We ran PET-OMat-S (machine-learned potential) on FeNi5 (space group P-3m1) (at 8 GPa) and found that its mean atomic volume is 10 Å3/atom.
When Li2TaNbO6 (space group R3) (-1% uniaxial strain along [0001]) is calculated with DFT-PBEsol, the mean atomic volume is 10 Å3/atom.
We ran DFT-PBEsol on TiCoSi (space group Pnma) and found that its mean atomic volume is 13 Å3/atom.
We ran rVV10 on Pb2TiSnO6 (space group P4mm) (+2% uniaxial strain along [110]) and found that its mean atomic volume is 14 Å3/atom.
When ZrTiC2 (space group P2/m) is calculated with optB86b-vdW, the mean atomic volume is 12 Å3/atom.
When cubic perovskite SrTaO3 is calculated with DFT-PBE, the mean atomic volume is 13 Å3/atom.
We ran DFT-r2SCAN on TaAg (space group Cmmm) and found that its mean atomic volume is 18 Å3/atom.
We ran vdW-DF on SnCuO2 (space group P4mm) and found that its mean atomic volume is 17 Å3/atom.